DFT results

zirconium nickel nitride Zr$_{4}$NiN$_{2}$ [Cmcm], (130) surface, outermost layer Ni, subsurface Zr / r2SCAN / outward displacement of the outermost Ni atoms relative to the slab centre -0.18 Å
iron copper antimonide FeCuSb [P4/nmm], (100) surface, outermost layer a half-occupied layer of FeCuSb, subsurface FeCuSb / r2SCAN / outward displacement of the outermost Fe atoms relative to the slab centre -0.40 Å / outward displacement of the outermost Cu atoms relative to the slab centre -1.68 Å / outward displacement of the outermost Sb atoms relative to the slab centre 0.09 Å